Computed values

SrBiSb (P21/m)
functional: r2SCAN+rVV10
ρ: 7.09 g/cm3
formation energy with respect to competing phases: 4 meV per atom
atomization energy per atom: 3.21 eV/atom
N(EF): 0.16 per eV per atom

Li15SnSb2 (P-3m1)
functional: DFT-r2SCAN
ρ(300 K): 31.0 μΩ cm

CoTe2 (R-3m)
functional: phonons alone in r2SCAN, at 300 K
electron mean free path λ at room temperature (r2SCAN): 4.7 nm

BaPbO2 (C2/c)
functional: G0W0 with spin-orbit coupling
computed band-gap energy: 2.99 eV

Zn3Se2Br2 (P-4m2)
functional: DFT-HSE06
computed min. direct gap: 3.15 eV

Zr3Nb2Ge3B (P63/mcm)
functional: DFT-r2SCAN
net spin moment: 0.00 μB per atom

Na2CdPb (F-43m)
functional: r2SCAN, for the best-conducting or the mean polarisation
remark: above a zero of ε1 at 0.42 eV that is too damped to count
lowest plasmon energy ħω_p (highest-conductivity or averaged polarization): 9.15 eV

FrLaO2 (I-42d)
functional: DFT-HSE06
computed min. direct gap: 3.35 eV
ρ: 5.96 g/cm3
formation energy with respect to competing phases: 37 meV per atom

Ho5O7Cl (R-3m)
functional: r2SCAN+D4
ρ: 8.64 g/cm3
formation energy with respect to competing phases: 39 meV per atom

SrNi2Si2 (I4/mmm)
functional: DFT-PBEsol
ρ(300 K): 22.4 μΩ cm

NdLuO2Br2 (P4/nmm)
functional: DFT-r2SCAN
remark: 4f moments left out
net spin moment: 0.00 μB per atom

BaGeP2S6 (Pc)
functional: DFT-HSE06
computed min. direct gap: 3.57 eV